Calculated properties

PET-OMat-S (machine-learned potential) run on LaMn2Al2C (space group P4/mmm), neutral aluminum self-interstitial, 24-atom supercell, referenced to the pure elements finished: defect formation enthalpy ΔH_f = 2.79 eV
PET-OMat-S (machine-learned potential) run on HfTi3Ni3Si5 (space group Pm), neutral titanium monovacancy (next to 4 Ni, 6 Si and 2 Ti), 24-atom supercell, referenced to the pure elements finished: defect formation enthalpy ΔH_f = 2.39 eV